Computed values

- Ca<sub>3</sub>Ge<sub>4</sub>Zn<sub>2</sub> (#12): DFT (PBEsol) incompressibility 59 GPa
- CoCu<sub>2</sub>Ni (#12): PET-OMat-S (machine-learned potential) incompressibility 168 GPa
- TaRu3Si2 (P4/mmm): DFT (r2SCAN) incompressibility 276 GPa
- MgNi2Si2 (I4/mmm): MACE-MPA-0 (machine-learned potential) incompressibility 108 GPa
- Al<sub>2</sub>AuPt (#14): PET-OMat-S (machine-learned potential) incompressibility 118 GPa
- AgAuIn<sub>4</sub>Yb<sub>2</sub> (#38): DFT (PBEsol) incompressibility 67 GPa
- Rb2LiRhBr6 (P-3m1): DFT (PBEsol) incompressibility 12 GPa
- Bi<sub>4</sub>Ni<sub>4</sub>Ti<sub>3</sub> (#121): SevenNet-0+D3(BJ) (machine-learned potential) incompressibility 123 GPa